{"formula": "Al8Co3Ni5", "sg": "Pmmm", "case": "at the lattice parameters of Ru5Co3Al8", "xc": "DFT-PBE", "computed band gap [eV]": 0.00}
{"formula": "Ga2SeTe2", "sg": "R-3m", "xc": "DFT-PBE", "electronic density of states near the Fermi level (within about 0.2 eV) [states/eV per atom]": 0.388}
{"formula": "BGaNSb", "sg": "Pmm2", "xc": "DFT-PBE", "computed band gap [eV]": 0.00}
{"formula": "N6Sc5Y", "sg": "P2/m", "xc": "PET-MAD-S 1.6 (machine-learned potential)", "min. optical phonon freq. at Γ (imag. as negative) [cm-1]": 160.3}
{"formula": "Nb2S5", "sg": "I4/mmm", "xc": "MACE-MPA-0 (machine-learned potential)", "heat of formation [eV/atom]": -0.41}
{"formula": "PbSi3Ge4", "sg": "Cm", "xc": "DFT (r2SCAN)", "average distance from the Pb site to its 4 nearest neighbors [Å]": 2.629}
{"formula": "CNb2", "sg": "P-3m1", "case": "external pressure of 12 GPa", "xc": "DFT-PBE", "remark": "doubtful", "orientationally averaged unscreened plasma frequency [eV]": 3.311, "intraband plasma frequency ωp (E ∥ c) [eV]": 3.328, "direction-averaged ρλ [10⁻¹⁶ Ω m²]": 18.66, "c-axis resistivity scaling figure of merit (ρ0λ) [10⁻¹⁶ Ω m²]": 19.02}
{"formula": "Cd5S3Se2", "sg": "R3m", "case": "at 4 GPa", "xc": "DFT-PBEsol", "directionally averaged hole effective mass (harmonic mean) [m₀]": 0.229}
{"formula": "CN3Ti8", "sg": "C222", "case": "+2.4% (001) biaxial strain", "xc": "DFT (r2SCAN)", "unit-cell parameter a [Å]": 6.025, "lattice parameter b [Å]": 9.103, "lattice constant c [Å]": 5.778, "crystal density [g/cm3]": 4.580, "⟨dNN⟩ [Å]": 2.089, "minimum first-shell distance around C [Å]": 2.101}
{"formula": "CdCu2O4Sn", "sg": "C2/m", "case": "+2% (001) biaxial strain", "xc": "PET-MAD-S 1.6 (machine-learned potential)", "cell volume per atom [Å^3/atom]": 14.2}
{"formula": "NiPtSn2Zr2", "sg": "R3m", "xc": "mBJ", "directionally averaged hole effective mass (harmonic mean) [m₀]": 0.614}
{"formula": "Cu2Ge2La", "sg": "I4/mmm", "case": "external pressure of 8 GPa", "xc": "DFT (LDA)", "electronic density of states near the Fermi level (within about 0.2 eV) [states/eV per atom]": 0.265}
{"formula": "NaAgTa2O6", "sg": "R3", "xc": "DFT-PBEsol", "crystal density [g/cm3]": 8.192, "⟨dNN⟩ [Å]": 2.064, "unit-cell parameter a [Å]": 5.494, "lattice constant c [Å]": 13.70, "average distance from the Na site to its 6 nearest neighbors [Å]": 2.591}
{"formula": "HfNbO4", "sg": "R-3m", "xc": "MACE-MPA-0 (machine-learned potential)", "Voigt–Reuss–Hill shear modulus [GPa]": 94.45, "Young's modulus E in the Hill approximation [GPa]": 254.1, "elastic stiffness coefficient c11 [GPa]": 404.6, "elastic stiffness coefficient c12 [GPa]": 185.7, "elastic stiffness coefficient c13 [GPa]": 239.5, "elastic stiffness coefficient c33 [GPa]": 324.2}
{"formula": "Bi4Ca2HfMn", "sg": "P-4m2", "case": "+1.5% (001) biaxial strain", "xc": "DFT-PBEsol", "net spin moment [μB/atom]": 0.38}
{"formula": "ordered Hf0.5Ti0.5TaSi2", "sg": "Pmmm", "case": "external pressure of 15 GPa", "xc": "DFT-PBEsol", "computed band gap [eV]": 0.00}